Within optB86b-vdW, a (10-11)-cut slab of Al (thickness: approx. 11 Å) is found to have a density of states within about 0.2 eV of the Fermi level of 0.483 states/eV per atom.
The (11-20) surface of VO in R-3m, rhombohedral (6.6 Å thick film) was studied in PBEsol (remark: doubtful), where its density of states within about 0.2 eV of the Fermi level equals 0.628 states/eV per atom, its spin polarisation near the Fermi level equals 33.40 % and its largest spin moment on one atom equals 1.465 μB.
Within PBEsol, a (10-10)-cut slab of FeB2 (≈10 Å thick, Fe → Ru substitution at the outermost Fe sites) is found to have a density of states within about 0.2 eV of the Fermi level of 0.369 states/eV per atom.
Within PBEsol, the (110) surface of LaAgZn2 in Fm-3m, cubic (4.8 Å thick film) is found to have a density of states within about 0.2 eV of the Fermi level of 0.667 states/eV per atom.
The (100) surface of VW in Cmmm (7.7 Å film) was studied in PBEsol, where its density of states within about 0.2 eV of the Fermi level equals 1.208 states/eV per atom, its spin polarisation near the Fermi level equals 17.04 % and its largest spin moment on one atom equals 1.110 μB.
The (001) surface of Mg3ZnAl in C2/m (8.3 Å film) was studied in PBEsol, where its density of states within about 0.2 eV of the Fermi level equals 0.418 states/eV per atom.
The (110) surface of Rh5CoAl4 in P4/mmm (6.3 Å film) was studied in PBEsol, where its density of states within about 0.2 eV of the Fermi level equals 0.683 states/eV per atom, its spin polarisation near the Fermi level equals -26.91 % and its largest spin moment on one atom equals 2.146 μB.
Within r2SCAN, the (100) surface of Sr2TaO4 in I4/mmm, tetragonal (6.0 Å thick film) is found to have a density of states within about 0.2 eV of the Fermi level of 0.362 states/eV per atom.
Within PBEsol, the (110) surface of MnFe3CoNi in P4mm, tetragonal (6.9 Å thick film) (remark: doubtful: the run may have ended in a false, metastable or unconverged electronic or spin state) is found to have a density of states within about 0.2 eV of the Fermi level of 1.389 states/eV per atom and a spin polarisation near the Fermi level of -33.19 %.
CoPt5 in P4/mmm was studied in HSE06, where its density of states within about 0.2 eV of the Fermi level equals 0.482 states/eV per atom, its spin polarisation near the Fermi level equals -34.94 % and its largest spin moment on one atom equals 2.357 μB.
Within vdW-DF-C09, the (110) surface of Y2ZnAl in Fm-3m, cubic (7.5 Å thick film) (remark: doubtful) is found to have a density of states within about 0.2 eV of the Fermi level of 0.795 states/eV per atom.
The (100) surface of Nb6WPd in I4/mmm, tetragonal (9.2 Å thick film) was studied in HSE12, where its density of states within about 0.2 eV of the Fermi level equals 0.768 states/eV per atom.
Within r²SCAN+D3(BJ)-ATM, Mg2Rh2Zn in P4/mbm, tetragonal (remark: doubtful) is found to have a density of states within about 0.2 eV of the Fermi level of 0.573 states/eV per atom.
The (10-10) surface of Hf2VN3 in P-3m1, trigonal (8.1 Å thick film) was studied in HSE06 (remark: doubtful), where its density of states within about 0.2 eV of the Fermi level equals 0.216 states/eV per atom.
Ti4CuAl3 in R3m, rhombohedral was studied in HSE06, where its density of states within about 0.2 eV of the Fermi level equals 0.505 states/eV per atom.
The (100) surface of Fe3PtNi2 in Pmma, orthorhombic (7.3 Å thick film) was studied in r2SCAN, where its density of states within about 0.2 eV of the Fermi level equals 0.802 states/eV per atom, its spin polarisation near the Fermi level equals -63.32 % and its largest spin moment on one atom equals 3.280 μB.
Within vdW-DF-cx, the (11-20) surface of CrRu3 in P-6m2, hexagonal (8.0 Å thick film) is found to have a density of states within about 0.2 eV of the Fermi level of 1.177 states/eV per atom.
Within PBEsol, the (100) surface of LaAg3Al in I4mm (8.6 Å film) (remark: doubtful) is found to have a density of states within about 0.2 eV of the Fermi level of 0.576 states/eV per atom.
Within PBEsol, a (010) film of TiIr (about 8 Å thick ({110} on the underlying tetragonal axes), with Co for the outermost Ir) is found to have a density of states within about 0.2 eV of the Fermi level of 1.190 states/eV per atom.
Within PBEsol, the (11-20) surface of Rh2Co3Ni in P3m1, trigonal (3.9 Å thick film) is found to have a density of states within about 0.2 eV of the Fermi level of 1.592 states/eV per atom, a spin polarisation near the Fermi level of -30.97 % and a largest spin moment on one atom of 1.994 μB.
Within r²SCAN+SOC, the (10-10) surface of Sc3Pt2Sn3 in P-62m, hexagonal (12.8 Å thick film) is found to have a density of states within about 0.2 eV of the Fermi level of 0.484 states/eV per atom.
In3AlP4 in R-3m, rhombohedral was studied in PBEsol, where its density of states within about 0.2 eV of the Fermi level equals 0.487 states/eV per atom.
A (001)-cut slab of Ni5GeAs2 (film thickness ~11 Å, plane indexed on the ordered lattice) was studied in LDA, where its density of states within about 0.2 eV of the Fermi level equals 0.607 states/eV per atom.
Within HISS, the (010) surface of BaIn4Sb2 in C2/m, monoclinic (12.7 Å thick film) is found to have a density of states within about 0.2 eV of the Fermi level of 0.291 states/eV per atom.